DFT results

monoclinic HfIn2Se3 (No. 11), 2D slab, 1L; N12; m_h* (harmonic average over directions) 0.468 m0
tetragonal B2Fe2Gd (No. 139), (100) slab, 3.6 Å slab; DFT (r2SCAN); total magnetic moment per atom 2.53 μB/atom
cubic Co7Ge6Ti4 (No. 229), Ga_Ti, 1/8 substitution; DFT (r2SCAN); unit cell dimension a 7.594 Å; average distance from the dopant site to its 12 nearest neighbors 2.695 Å; change in cell volume per atom 0.126 %
FePt2 (P-62m), (10-10) surface, 6.4 Å film; DFT (PBEsol); work function 5.24 eV
Ruddlesden-Popper Ba2O4Zr (No. 139), Ca_Ba, 1/10 substitution; SOGGA (remark: doubtful: it includes the strain energy of another functional's geometry); substitutional energy 0.49 eV
InAl2As2Sb (Pm), Sn substituting for In (next to 3 As and 1 Sb), 1 in 4; TPSS (remark: doubtful: it includes the strain energy of another functional's geometry); substitutional energy 0.79 eV
VMoC (P3m1), neutral Mo vacancy, 27-atom cell; DFT-LDA; N(E) within ~0.4 eV of E_F 0.566 states/eV per atom
monoclinic AsPtSb (No. 14), (001) slab, 6.3 Å slab; DFT-LDA; calculated band-gap energy 0.00 eV
monoclinic ordered Cd0.2Hg0.8S (No. 8), (010) slab, 4.2 Å slab; DFT (r2SCAN); VBM depth below vacuum 5.82 eV
tetragonal CdSTe2Zn2 (No. 119), (100) slab, 6.3 Å slab; HISS; calculated band-gap energy 2.29 eV
orthorhombic GaHf5 (No. 65); DFT (r2SCAN); formation enthalpy -0.14 eV atom⁻¹
monoclinic Cd2NbO7Ta (No. 8); DFT (PBEsol); formation enthalpy -2.17 eV atom⁻¹
PuPt2 (Fd-3m), neutral Pt-on-Pu antisite, 24-atom cell; DFT-LDA; N(E) within ~0.4 eV of E_F 2.181 states/eV per atom; DOS spin polarization near E_F 77.14 %; total spin moment m_s of the cell 34.85 μ_B; max. atomic spin moment m_s 4.881 μ_B
Y2V2O7 (C2/m), Cl substituting for O (site 3 of 3), 1 in 21; hybrid DFT (HSE06) (remark: doubtful: it includes the strain energy of another functional's geometry); substitutional energy 1.21 eV
L12 GeNi3 (No. 221), Zn_Ge, 1/8 substitution; DFT-LDA (remark: doubtful: it includes the strain energy of another functional's geometry); substitutional energy 0.62 eV
hexagonal CrRu2 (No. 194), (10-10) slab, 10.7 Å slab; DFT (r2SCAN) (remark: doubtful: it includes the strain energy of another functional's geometry); surface energy γ 2.41 J m-2
tetragonal Cl3KMn (No. 127), (100) slab, 10.3 Å slab; hybrid DFT (HSE06) (remark: not the ground state); total magnetic moment per atom 1.00 μB/atom
monoclinic Ag4CuIn (No. 8), V_In^{×} (12-fold site), vs. pure elements, 36 atoms/cell; DFT (r2SCAN); defect formation energy 0.51 eV
trigonal Ga2LaPd2Sc (No. 164), (10-10) slab, 15.4 Å slab; hybrid DFT (HSE06); N(E) within ~0.2 eV of E_F 0.555 states/eV per atom
tetragonal CoGa4Ni3Y2 (No. 115); BEEF-vdW; N(E) within ~0.4 eV of E_F 0.703 states/eV per atom
monoclinic AsS2Sb2 (No. 12), Al_As, 1/6 substitution; PET-OMat-S+D3(BJ) (machine-learned potential); substitutional energy 0.52 eV
monoclinic ordered Cd0.6Zn0.4S (No. 5), (100) slab, 4.5 Å slab; DFT-LDA; calculated direct band gap 2.283 eV
monoclinic Y2O3 (C2/m), (001) surface, 22.5 Å film; HISS; E_vac − E_CBM 1.20 eV; vs experiment: Y2O3 (Ia-3): electron affinity 1.84 eV
orthorhombic GeHfNi (No. 62); SOGGA (remark: doubtful: it includes the strain energy of another functional's geometry); formation enthalpy -0.85 eV atom⁻¹
PdTe (R3m), neutral Pd interstitial, 30-atom cell, Te-rich; DFT (r2SCAN); defect formation energy 0.94 eV
Mg4IrPdIn2 (P-6m2); MACE-MPA-0 (machine-learned potential); elastic stiffness coefficient c44 24.07 GPa; Voigt-Reuss-Hill Poisson ratio ν_VRH 0.340; v_L (polycrystal) 4.041 km/s; transverse sound velocity v_t of the polycrystalline aggregate 1.988 km/s; Debye temperature from elastic constants 244.5 K
monoclinic AsCd2Sb3Si2 (No. 5); hybrid DFT (HSE06); calculated band-gap energy 0.95 eV
Sr8N4O (F-43m), (001) surface, 10.8 Å film; vdW-DF-cx; work function 0.97 eV
tetragonal Cu2GaLa2 (No. 127); SevenNet-l3i5 (machine-learned potential); elastic stiffness coefficient c44 16.01 GPa; Voigt-Reuss-Hill Poisson ratio ν_VRH 0.418; v_L (polycrystal) 3.016 km/s; transverse sound velocity v_t of the polycrystalline aggregate 1.134 km/s; Debye temperature from elastic constants 134.7 K
orthorhombic MgSnSr (No. 62), (010) slab, 9.7 Å slab; hybrid DFT (HSE06); calculated band-gap energy 0.41 eV
cubic BCa2Rh6 (No. 225), (111) slab, 4.7 Å slab; DFT-LDA; N(E) within ~0.2 eV of E_F 1.329 states/eV per atom
L12 Al3Ti (No. 221), (111) slab, 9.1 Å slab; hybrid DFT (HSE06) (remark: doubtful: it includes the strain energy of another functional's geometry); surface energy γ 1.03 J m-2